First-principles data

Crystal; Space group; Theory; Remark; Bulk modulus K [GPa]
TaSi5C6; #156; GFN1-xTB (tight binding); doubtful: the cell is unstable against strain in DFT; 188
ScZn3AlO6; #160; rigid-ion Morse (force field); -; 181
CsCl-type RhIn; Pm-3m; PET-OMAD-S (machine-learned potential); -; 157
Ti2TaW3; #156; MACE-MPA-0 (machine-learned potential); -; 217
Sc2ZrPdCu2Al3; #38; PET-OMat-S (machine-learned potential); -; 104
RbNa2NbO4; #121; GGA-PBEsol; -; 40
Cs2HgSnTe4; #121; LDA; -; 21
Ge2TeS2; #9; HSE; -; 7
In6PSb3As2; C2; GGA-PBEsol; -; 50
GaAl2PSb2; P3m1; PET-OMAD-S (machine-learned potential); -; 58
In2Te2BrI; Cm; rVV10; -; 15
ZrZnSb2; #38; PET-OMat-S (machine-learned potential); -; 73